Simulation summary

GaAl2P3 [Imm2] was studied in DFT (PBEsol), where its VRH shear modulus G equals 48.02 GPa, its Hill-averaged Young's modulus equals 121.5 GPa, its ν_VRH equals 0.265, its empirically estimated Vickers hardness equals 7.251 GPa and its longitudinal sound speed in the polycrystalline material equals 7.144 km s⁻¹.
WRu3O8 [Immm] was studied in PET-OMat-S (machine-learned potential), where its VRH shear modulus G equals 102.8 GPa, its Hill-averaged Young's modulus equals 268.6 GPa, its ν_VRH equals 0.306, its longitudinal sound speed in the polycrystalline material equals 6.912 km s⁻¹, its polycrystalline transverse sound velocity equals 3.656 km s⁻¹ and its elastic-constant Debye temperature TD equals 546.1 K.
Within DFT (PBEsol), MnZnP2O7 [C2] is found to have a VRH shear modulus G of 43.94 GPa, a Hill-averaged Young's modulus of 118.4 GPa, a maximum local spin moment of 4.280 Bohr magnetons, a ν_VRH of 0.347, a longitudinal sound speed in the polycrystalline material of 6.828 km s⁻¹ and a polycrystalline transverse sound velocity of 3.302 km s⁻¹.
Cd6TeS5 [Cm] was studied in PET-OMat-S+D3(BJ) (machine-learned potential), where its VRH shear modulus G equals 9.76 GPa, its Hill-averaged Young's modulus equals 25.86 GPa and its ν_VRH equals 0.325.
Within MACE-MPA-0 (machine-learned potential), Y4AgZn [P4/mmm] is found to have a VRH shear modulus G of 24.83 GPa, a Hill-averaged Young's modulus of 63.77 GPa, a second-order elastic constant C11 of 80.62 GPa, a second-order elastic constant C12 of 30.11 GPa, a second-order elastic constant C13 of 38.48 GPa and a second-order elastic constant C33 of 68.19 GPa.
Within SevenNet-l3i5 (machine-learned potential), V4GaGe [P4/mmm] is found to have a VRH shear modulus G of 47.24 GPa, a Hill-averaged Young's modulus of 125.9 GPa, a second-order elastic constant C11 of 187.1 GPa, a second-order elastic constant C12 of 142.7 GPa, a second-order elastic constant C13 of 84.05 GPa and a second-order elastic constant C33 of 159.6 GPa.
Within PET-OMat-S (machine-learned potential), Mg5PdSn [P4/mmm] is found to have a VRH shear modulus G of 25.66 GPa, a Hill-averaged Young's modulus of 66.16 GPa, a second-order elastic constant C11 of 88.17 GPa, a second-order elastic constant C12 of 26.72 GPa, a second-order elastic constant C13 of 42.27 GPa and a second-order elastic constant C33 of 72.42 GPa.
YScInN3 [P3m1] was studied in PET-OMAD-S (machine-learned potential), where its VRH shear modulus G equals 98.08 GPa, its Hill-averaged Young's modulus equals 248.3 GPa, its second-order elastic constant C11 equals 335.5 GPa, its second-order elastic constant C12 equals 110.0 GPa, its second-order elastic constant C13 equals 93.70 GPa and its second-order elastic constant C33 equals 324.1 GPa.